Computed values

ωB97X-D3(BJ) predicts that gaseous Nb(NtBu)Br3⁺ (doublet, cation of: tribromo(tert-butylimido)niobium) has a Nb-N distance of 1.821 Å, a shortest Nb-Br distance (center to ligand) of 2.355 Å, a longest Nb-Br distance (center to ligand) of 2.370 Å, a smallest Br-Nb-Br angle of 110 degrees, a largest Br-Nb-Br angle of 116 degrees and a smallest Br-Nb-N angle of 105 degrees.
PBE0-D3(BJ) predicts that gaseous Nb(NtBu)I3 has a Nb-N distance (centre to ligand) of 1.711 Å, a Nb-I distance (centre to ligand) of 2.650 Å, an intrinsic atomic orbital charge on the central Nb of 0.93 e and a Bader charge on the central Nb of 1.97 e.
ωB97X-D3(BJ) predicts that the protonolysis reaction NbI5(g) + N2H4(g) → Nb(NH2NH)I4(g) + HI(g) has a Nb-N distance (new bond in the first product) of 1.92 Å, a Nb-N Mayer bond order (new bond in the first product) of 1.53, a Hirshfeld charge on the Nb in the first product of 0.52 e, a H-I distance (new bond in the second product) of 1.61 Å and a H-I Mayer bond order (new bond in the second product) of 0.99.
ωB97X-D3(BJ) gives gas-phase protolytic ligand exchange between NbF5 and (CH3)3CNH2 forming Nb((CH3)3CNH)F4 and HF a Nb-N distance (new bond in the first product) of 1.92 Å, a Nb-N Mayer bond order (new bond in the first product) of 1.18, a Hirshfeld charge on the Nb in the first product of 1.05 e, a H-F distance (new bond in the second product) of 0.93 Å and a H-F Mayer bond order (new bond in the second product) of 0.97.
ωB97X-D3(BJ) gives gaseous Nb(NH2)⁻ (quartet, anion of: amidoniobium) a Nb-N distance of 2.008 Å.
ωB97X-D3(BJ) gives the protonolysis reaction NbBr5(g) + N2H4(g) → Nb(NH2NH)Br4(g) + HBr(g) a Nb-N distance (new bond in the first product) of 1.92 Å, a Nb-N Mayer bond order (new bond in the first product) of 1.52, a Hirshfeld charge on the Nb in the first product of 0.63 e, a H-Br distance (new bond in the second product) of 1.42 Å and a H-Br Mayer bond order (new bond in the second product) of 0.99.
ωB97X-D3(BJ) predicts that NbBr5 + SiH3N(CH3)2 → Nb(N(CH3)2)Br4 + SiH3Br (ligand exchange, gas phase) has a Nb-N distance (new bond in the first product) of 1.88 Å, a Nb-N Mayer bond order (new bond in the first product) of 1.31, a Hirshfeld charge on the Nb in the first product of 0.67 e, a Si-Br distance (new bond in the second product) of 2.21 Å, a Si-Br Mayer bond order (new bond in the second product) of 1.13 and a Hirshfeld charge on the Si in the second product of 0.31 e.
ωB97X-D3(BJ) gives NbF5 + SiH3N(CH3)2 → Nb(N(CH3)2)F4 + SiH3F (ligand exchange, gas phase) a Nb-N distance (new bond in the first product) of 1.90 Å, a Nb-N Mayer bond order (new bond in the first product) of 1.15, a Hirshfeld charge on the Nb in the first product of 1.03 e, a Si-F distance (new bond in the second product) of 1.61 Å, a Si-F Mayer bond order (new bond in the second product) of 1.06 and a Hirshfeld charge on the Si in the second product of 0.43 e.
ωB97X-D3(BJ) predicts that gaseous Nb(NtBu)⁺ (triplet, cation of: (tert-butylimido)niobium) has a Nb-N distance of 1.703 Å.
ωB97X-D3(BJ) gives the product complex of the gas-phase silylation Nb((CH3)3CN)(N(CH3)2)3 + SiH4 → Nb((CH3)3CN)(N(CH3)2)2(SiH3) + HN(CH3)2 (singlet) a Nb-N distance (bond that the reaction breaks) of 2.41 Å, a Nb-N Mayer bond order (bond that the reaction breaks) of 0.31, a H-Si distance (bond that the reaction breaks) of 2.88 Å, a H-Si Mayer bond order (bond that the reaction breaks) of 0.00, a Nb-Si distance (bond that the reaction forms) of 2.64 Å and a Nb-Si Mayer bond order (bond that the reaction forms) of 0.89.
ωB97X-D3(BJ) gives gaseous Nb(NtBu)H2⁺ (triplet, rearranged, cation of: (tert-butylimido)dihydridoniobium) (remark: a ground state's spin is unsure) a Nb-N distance of 1.888 Å and a shortest Nb-H distance of 1.743 Å.
ωB97X-D3(BJ) predicts that the reactant complex of the gas-phase ligand exchange Nb((CH3)3CN)(N(CH3)2)3 + BH3 → NbH((CH3)3CN)(N(CH3)2)2 + BH2N(CH3)2 (S = 0) has a Nb-N distance (bond that the reaction breaks) of 1.97 Å, a Nb-N Mayer bond order (bond that the reaction breaks) of 1.03, a B-H distance (bond that the reaction breaks) of 1.26 Å, a B-H Mayer bond order (bond that the reaction breaks) of 0.71, a Nb-H distance (bond that the reaction forms) of 2.12 Å and a Nb-H Mayer bond order (bond that the reaction forms) of 0.28.
ωB97X-D3(BJ) gives gaseous Nb(NtBu)Cl3 (name: (tert-butylimido)trichloroniobium) a Nb-N distance of 1.708 Å, a Nb-Cl distance (center to ligand) of 2.291 Å, a Cl-Nb-Cl angle of 113 degrees and a Cl-Nb-N angle of 106 degrees.
B3LYP-D4/C-PCM gives the first transition state in the aqueous cleavage of the Nb-N bond of NbO(OH)2-NHNbO(OH)2 (a cluster model of the oxidised surface of a nitride of Nb) by H3PO4 (3 further explicit waters, etchant at 1 mol/L, a path on which the metal first binds the new group; at this point: Nb-O forms) a Nb-N distance (bond to the leaving group) of 2.138 Å, a magnitude of the imaginary frequency of 51 cm-1, a Nb-O distance (forming bond) of 3.374 Å and an angle between the forming bond and the bond to the leaving group of 94 degrees.
B3LYP-D4/C-PCM predicts that the transition state in the aqueous cleavage of the Nb-N bond of NbO(OH)2-NHNbO(OH)2 (a cluster model of the oxidised surface of a nitride of Nb) by water (3 further explicit waters, in pure water, hydrolysis; at this point: Nb-N breaks) has a Nb-N distance (bond to the leaving group) of 3.134 Å and a magnitude of the imaginary frequency of 57 cm-1.
ωB97X-D3(BJ) predicts that gaseous Nb(NH2)⁺ (quartet, cation of: amidoniobium) has a Nb-N distance of 1.919 Å.
ωB97X-D3(BJ) gives gaseous Nb(NMe2)4 (name: tetrakis(dimethylamido)niobium) a Nb-N distance (center to ligand) of 1.990 Å, a smallest N-Nb-N angle of 109 degrees and a largest N-Nb-N angle of 110 degrees.
ωB97X-D3(BJ) gives gaseous Nb(NtBu)Cl2⁺ (singlet, cation of: (tert-butylimido)dichloroniobium) a Nb-N distance of 1.689 Å, a Nb-Cl distance (center to ligand) of 2.232 Å, a Cl-Nb-Cl angle of 110 degrees and a Cl-Nb-N angle of 104 degrees.
PBE0-D3(BJ) predicts that gaseous Nb(NtBu)(OEt)3 has a Nb-N distance (centre to ligand) of 1.751 Å, a Nb-O distance (centre to ligand) of 1.901 Å, an intrinsic atomic orbital charge on the central Nb of 1.57 e and a Bader charge on the central Nb of 2.60 e.
ωB97X-D3(BJ) gives the transition state of the gas-phase ligand exchange Nb((CH3)3CN)(N(CH3)2)3 + AlH3 → NbH((CH3)3CN)(N(CH3)2)2 + AlH2(N(CH3)2) (S = 0 pathway, step 2 of 2) a Nb-N distance (bond that the reaction breaks) of 2.26 Å, a Nb-N Mayer bond order (bond that the reaction breaks) of 0.40, a Al-H distance (bond that the reaction breaks) of 1.95 Å, a Al-H Mayer bond order (bond that the reaction breaks) of 0.29, a Nb-H distance (bond that the reaction forms) of 1.84 Å and a Nb-H Mayer bond order (bond that the reaction forms) of 0.68.
ωB97X-D3(BJ) gives gaseous Nb(NtBu)Br3 (name: tribromo(tert-butylimido)niobium) a Nb-N distance of 1.705 Å, a Nb-Br distance (center to ligand) of 2.433 Å, a Br-Nb-Br angle of 113 degrees and a Br-Nb-N angle of 105 degrees.
PBE0-D3(BJ) gives gaseous Nb(NtBu)Me3 a Nb-N distance (centre to ligand) of 1.733 Å, a Nb-C distance (centre to ligand) of 2.161 Å, an intrinsic atomic orbital charge on the central Nb of 1.33 e and a Bader charge on the central Nb of 2.19 e.
ωB97X-D3(BJ) gives the product complex of the gas-phase ligand exchange Nb((CH3)3CN)(N(CH3)2)3 + Al(CH3)3 → Nb((CH3)3CN)(N(CH3)2)2(CH3) + Al(N(CH3)2)(CH3)2 (S = 0) a Nb-N distance (bond that the reaction breaks) of 2.30 Å, a Nb-N Mayer bond order (bond that the reaction breaks) of 0.41, a Al-C distance (bond that the reaction breaks) of 4.57 Å, a Al-C Mayer bond order (bond that the reaction breaks) of 0.00, a Nb-C distance (bond that the reaction forms) of 2.21 Å and a Nb-C Mayer bond order (bond that the reaction forms) of 1.11.